{"formula": "Cu2CdGeTe4", "sg": "I-42m", "case": "+0.8% uniaxial strain along [001]", "xc": "evGW@r2SCAN", "computed lowest direct bandgap [eV]": 0.370}
{"formula": "InAu2Ca", "sg": "Fm-3m", "xc": "DFT-r2SCAN", "mean density of states in a window of roughly ±0.2 eV centred on EF [states/eV per atom]": 0.364, "average Fermi velocity [10⁵ m/s]": 10.17, "direction-averaged ωp [eV]": 6.899, "ρ0λ averaged over transport directions [10⁻¹⁶ Ω m²]": 11.00}
{"formula": "Al6IrLa", "sg": "P4/mmm", "xc": "DFT-r2SCAN", "a [Å]": 4.293, "length of lattice vector c [Å]": 8.407, "crystal density [g cm⁻³]": 5.284, "average distance from each atom to its closest neighbor [Å]": 2.622}
{"formula": "Ag3CoC6N6", "sg": "P-31m", "xc": "DFT-r2SCAN", "volume [A^3/atom]": 17.8}
{"formula": "ordered PbGe0.5Sn0.5", "sg": "Pmm2", "case": "at 1.5 GPa", "xc": "r2SCAN+rVV10+SOC", "mean density of states in a window of roughly ±0.2 eV centred on EF [states/eV per atom]": 0.153}
{"formula": "VTaCN", "sg": "P-3m1", "xc": "GAM", "mean density of states in a window of roughly ±0.2 eV centred on EF [states/eV per atom]": 0.628}
{"formula": "Sn2Pt3Sr", "sg": "P6/mmm", "xc": "PET-MAD-S 1.6 (machine-learned potential)", "Voigt–Reuss–Hill shear modulus [GPa]": 50.25, "VRH Young's modulus [GPa]": 132.0, "elastic stiffness coefficient c11 [GPa]": 161.8, "elastic stiffness coefficient c12 [GPa]": 71.37, "elastic stiffness coefficient c13 [GPa]": 89.08, "elastic stiffness coefficient c33 [GPa]": 284.4}
{"formula": "Mg3CdB8", "sg": "P6/mmm", "xc": "DFT (LDA)", "remark": "doubtful: it includes the strain energy of another functional's geometry", "formation energy referenced to the P6/mmm phases of MgB2 and CdB2 [meV/atom]": 1.189}
{"formula": "ordered In0.75Al0.25P0.75As0.25", "sg": "R3m", "xc": "DFT-r2SCAN", "volume [A^3/atom]": 25.0}
{"formula": "ordered Na2ZrSe1.5S1.5", "sg": "Cm", "xc": "DFT-PBEsol", "remark": "doubtful", "electron effective mass m* [m_e]": 0.86}
{"formula": "SiSeS", "sg": "I212121", "xc": "LAK", "computed energy band gap [eV]": 3.18}
{"formula": "MoV2Si", "sg": "P42/mmc", "xc": "DFT (LDA)", "remark": "doubtful: it includes the strain energy of another functional's geometry", "E_f [eV per atom]": -0.50}
{"formula": "AgCuIn2Se4", "sg": "I-4", "case": "at 4 GPa", "xc": "DFT-HSE06", "volume [A^3/atom]": 24.9}
{"formula": "Nb4Ta3Hf", "sg": "P4/mmm", "xc": "DFT-PBEsol", "lowest ω_opt(Γ) (< 0 if imaginary) [cm-1]": 80.55, "phonon resistivity ρph perpendicular to c at T = 300 K [μΩ·cm]": 27.77, "phonon-induced electrical resistivity in the c direction at 300 K [μΩ·cm]": 29.99, "electron-phonon coupling parameter": 1.524, "conduction-electron mean free path at 300 K [nm]": 1.760}
{"formula": "NiRu2W", "sg": "P4/mmm", "case": "-1% uniaxial strain along [001]", "xc": "r2SCAN+rVV10", "mean density of states in a window of roughly ±0.2 eV centred on EF [states/eV per atom]": 0.507, "average Fermi velocity [10⁵ m/s]": 5.130, "energy relative to the unstrained structure [meV/atom]": 0.952, "σ (uniaxial, tension positive) [GPa]": -2.452}
{"formula": "BiCs2OF5", "sg": "I4mm", "xc": "DFT (LDA)", "computed energy band gap [eV]": 1.40}